crystal; space group; system; theory; remark; result
AgAlGeTe4; I-4; free holes; HSE06 + SOC; -; "thermopower S with 1e+18 carriers/cm³ at 300 K 338 uV/K; thermopower S with 1e+19 carriers/cm³ at 300 K 172 uV/K; thermopower S with 1e+20 carriers/cm³ at 300 K 89 uV/K; thermopower S with 1e+21 carriers/cm³ at 300 K 46 uV/K"
Ba3ScIrO6; R-3c; -; r2SCAN; -; average longitudinal optical (LO) phonon energy 47 meV
Ta3Ru5B2; P4/mbm; n-type conduction; HSE06 + SOC; -; "thermopower S with 1e+18 carriers/cm³ at 600 K -9 uV/K; thermopower S with 1e+19 carriers/cm³ at 600 K -9 uV/K; thermopower S with 1e+20 carriers/cm³ at 600 K -9 uV/K; thermopower S with 1e+21 carriers/cm³ at 600 K -3 uV/K"
Ag2MgSiS4; I-4; n-type conduction; HSE06 + SOC; -; "thermopower S with 1e+18 carriers/cm³ at 900 K -462 uV/K; thermopower S with 1e+19 carriers/cm³ at 900 K -268 uV/K; thermopower S with 1e+20 carriers/cm³ at 900 K -105 uV/K"
YInSeS; P-6m2; free holes; r²SCAN + SOC; The undoped crystal's own electrons and holes change the coefficient by 10 μV/K or more up to 10¹⁸ per cm³ at 900 K, and the second set's often at heavier doping and lower temperature too. Those values hang on the gap, and on giving electrons and holes the same relaxation time. r2SCAN usually makes a gap too narrow. HSE06 gives these bands a gap of 1.16 eV; "thermopower S with 1e+18 carriers/cm³ at 600 K 438 uV/K; thermopower S with 1e+19 carriers/cm³ at 600 K 245 uV/K; thermopower S with 1e+20 carriers/cm³ at 600 K 86 uV/K"
calcium tungsten oxide (CaWO4); I4_1/a; at T = 600 K; r2SCAN; -; "lattice thermal conductivity (κ_l) along [100] 1.7 W/(m·K); lattice thermal conductivity along [010] 1.7 W/(m·K); lattice thermal conductivity along the c axis 1.7 W/(m·K)"
Pb7SnTe8; Fm-3m; -; r2SCAN; -; "one-dimensional root-mean-square displacement of tin at 0 K 5.0 pm; one-dimensional root-mean-square displacement of tin at 300 K 14.9 pm; one-dimensional root-mean-square displacement of tellurium at 0 K 4.2 pm; one-dimensional root-mean-square displacement of tellurium at 300 K 11.1 pm; one-dimensional root-mean-square displacement of lead at 0 K 4.2 pm; one-dimensional root-mean-square displacement of lead at 300 K 13.5 pm"
Ag2CdSiSe2S2; Fmm2; -; HSE06 + SOC; -; intrinsic carrier concentration at 900 K 2.9e+15 cm^-3
L-antimony(III) oxide fluoride; -; -; r²SCAN+rVV10 and r²SCAN; -; "frequency of the strongest IR mode 288 cm⁻¹; intensity of the strongest IR band 641 km/mol; summed IR intensity ΣI_IR 2106 km/mol; frequency of the highest polar LO mode 664 cm⁻¹"
Cd4BeSe5; I-4; n-type conduction; r²SCAN + SOC; -; "thermopower S with 1e+18 carriers/cm³ at 600 K -327 uV/K; thermopower S with 1e+19 carriers/cm³ at 600 K -149 uV/K; thermopower S with 1e+20 carriers/cm³ at 600 K -47 uV/K"
KNaTe; Pnma; -; r²SCAN+rVV10 and r²SCAN; -; "electron Fröhlich coupling constant 1.54; conduction-band polaron binding energy 31 meV; polaron effective mass m*_p (electron) 0.31 mₑ; Fröhlich α (holes) 3.49; polaron binding energy for holes 72 meV; average longitudinal optical (LO) phonon energy 20 meV"
scheelite-type barium molybdate(VI); I4_1/a; at T = 300 K; r2SCAN; -; "median mean free path of heat carriers 15 nm; median phonon group velocity (heat-carrying modes) 2.2 km s⁻¹; thermal-conductivity-weighted median phonon lifetime 6.4 ps"
GaAl2(PO4)3; C2; free holes; HSE06 + SOC; The holes are so heavy that they may hop rather than move in bands, which the calculation assumes; "thermopower S with 1e+18 carriers/cm³ at 600 K 836 uV/K; thermopower S with 1e+19 carriers/cm³ at 600 K 638 uV/K; thermopower S with 1e+20 carriers/cm³ at 600 K 440 uV/K; thermopower S with 1e+21 carriers/cm³ at 600 K 241 uV/K"
CdGaSbS; R3m; at T = 600 K; r²SCAN+rVV10; -; "50% quantile of the κ_L-weighted phonon frequency distribution for a 100 nm grain size 50 cm⁻¹; 90% quantile of the κ_L-weighted phonon frequency distribution for a 100 nm grain size 98 cm⁻¹"
disodium phosphite (Na2HPO3); P2_1/c; at T = 300 K; r2SCAN; -; "median mean free path of heat carriers 11 nm; median phonon group velocity (heat-carrying modes) 2.6 km s⁻¹; thermal-conductivity-weighted median phonon lifetime 3.4 ps"
SrYSi4N7; P6_3mc; -; r2SCAN; signs depend on the cell's orientation; "d33 (SHG) -6.12 pm/V; d31 (SHG) 2.46 pm/V"